{"formula": "NiAl", "sg": "Pm-3m", "case": "free-standing 0.72 nm thick (100) film, 5 atomic layers, both faces Al-terminated, with 6.1 O atoms/nm² adsorbed in an ordered layer on the top face", "xc": "RPBE on rescaled r2SCAN geometries", "remark": "not checked against measurements", "adsorption energy per O atom (against ½ O2, negative if bound, without zero-point energy) [eV]": -3.56}
{"formula": "cubic Ir", "sg": "#225", "case": "freestanding (111) thin film (t = 3.11 nm), 14 layers of atoms, upper face decorated with ordered oxygen adatoms at an areal density of 7.8 nm⁻²", "xc": "PBEsol on rescaled r2SCAN geometries", "remark": "not checked against measurements", "adsorption energy per O atom (against ½ O2, negative if bound, without zero-point energy) [eV]": -1.81}